At the PBE+D3(BJ) level, HfS2 (Pa-3) shows an energy relative to the octahedral (1T) structure of 242.4 meV/atom.

According to LDA, HfSe2 (Pa-3) (remark: doubtful: it includes the strain energy of another functional's geometry) has an energy relative to the octahedral (1T) structure of 293.8 meV/atom.